Simulation summary

According to MEAM (force field), cubic Al<sub>2</sub>Pd (space group Fm-3m) has a cell volume per atom of 15.7 Å3/atom.

According to PBEsol, cubic FeMg<sub>2</sub>H<sub>6</sub> (space group Fm-3m) (+6.75% [110]/[001] shear strain) has a theoretical minimum direct band gap of 1.746 eV.

At the DD-r2SCANH level, tetragonal Pb<sub>5</sub>Sr<sub>3</sub>O<sub>8</sub> (space group I4mm) shows a theoretical minimum direct band gap of 3.419 eV and a median of the energy distribution of optical transitions of 6.461 eV.

At the PBE0 level, CuBiO2 (space group P21/m) (-0.75% biaxial strain in the (001) plane) shows a theoretical minimum direct band gap of 2.858 eV.

At the TPSS level, tetragonal ordered Sr<sub>0.8</sub>Ba<sub>0.2</sub>S (space group I4/m) (remark: doubtful: it includes the strain energy of another functional's geometry) shows a formation energy from the elements of -2.24 eV/atom.

At the HSE06 level, cubic ordered MnSe<sub>0.75</sub>S<sub>0.25</sub> (space group P-43m) (remark: not the ground state; doubtful) shows a theoretical VBM–CBM gap of 1.41 eV.

According to r²SCAN, orthorhombic InB<sub>4</sub>P<sub>2</sub>As<sub>3</sub> (space group Imm2) has a ρ of 4.939 g/cc, a nearest-neighbor distance averaged over all atoms of 2.086 Å, a unit-cell edge length a of 3.368 Å, a unit-cell edge length b of 18.20 Å, a lattice constant c of 4.878 Å and an average distance from the B site to its 4 nearest neighbors of 2.064 Å.

At the PBEsol+SOC level, hexagonal USb (space group P6<sub>3</sub>/mmc) (wurtzite-type initial configuration) shows a density of states within about 0.2 eV of the Fermi energy of 3.714 states/eV per atom, a largest atomic spin magnetic moment of 2.237 μ_B, a magnitude of the largest atomic orbital magnetic moment of 3.745 μ_B and a total energy with respect to the NaCl-type structure of 518.9 meV/atom. In the lab, USb (NaCl type, Fm-3m) shows an ordered moment of 2.8 μB (for U).

According to LDA, tetragonal Al<sub>2</sub>Rh<sub>4</sub>FeAg (space group P4/mmm) has a density of states within about 0.2 eV of the Fermi energy of 0.514 states/eV per atom, a spin polarization around the Fermi energy of -3.55 % and a largest atomic spin magnetic moment of 3.081 μ_B.

According to rev-vdW-DF2, rhombohedral GeSbTe<sub>3</sub> (space group R-3) has a unit-cell edge length a of 7.316 Å, a lattice constant c of 20.97 Å, a ρ of 5.916 g/cc and a nearest-neighbor distance averaged over all atoms of 2.690 Å.

According to evGW@r2SCAN, Sc2Si4O11 (space group P-1) (-0.8% uniaxial strain along [100]) has a theoretical minimum direct band gap of 8.287 eV.

At the PET-OMat-S (machine-learned potential) level, tetragonal PbMgP<sub>2</sub> (space group I-42d) (+1.6% uniaxial strain parallel to [001]) shows a cell volume per atom of 27.3 Å3/atom.